## Ge3O4 [P4_2/mbc, no. 135], substitutional F impurity at the O site (F(O)), 8g site at (0.33, 0.83, 0.25)
DD-RSH-CAM results
transition level ε(+/-) measured from the VBM: 2.58 eV
transition level ε(+/-) measured down from the CBM: 1.29 eV